Cd3SSe2 [Cm], -1.5% uniaxial strain along [001], other dimensions held | vdW-DF-C09 | average electron effective mass: 0.08 m_0
Fe2CoNi [Pmmm], (100) in-plane biaxial strain of +2% | DFT (PBEsol) | electronic DOS in a window of about ±0.2 eV centered on the Fermi energy: 1.035 states/eV per atom | Fermi-surface average of v_F: 2.923 10⁵ m/s | spin polarization around the Fermi energy: -53.34 % | highest spin moment of any atom: 2.538 μB | strain-induced change in total energy: 9.838 meV per atom | direction-averaged in-plane stress σ_ip (positive for tension): 7.135 GPa
Th2Ag [I4/mcm] | DFT (PBEsol) | incompressibility: 82 GPa
ordered In0.4Ga0.6As [I-4m2], +1.5% strain applied along the [110] axis | DFT (PBEsol) | mean strain normal to the load axis: -0.487 %
AlGa2N3 [P3m1] | DFT-LDA | incompressibility: 206 GPa
Ge4SSeTe2 [Pm] | DFT (PBE) (remark: doubtful: it includes the strain energy of another functional's geometry) | enthalpy of formation: -0.12 eV/atom
Ag2AuSn [Fm-3m] | DFT-LDA | electronic DOS in a window of about ±0.2 eV centered on the Fermi energy: 0.269 states/eV per atom | Fermi-surface average of v_F: 11.15 10⁵ m/s
Y2O2Se [I4/mmm] | MACE-MPA-0 (machine-learned potential) | cell volume per atom: 17.9 Å3/atom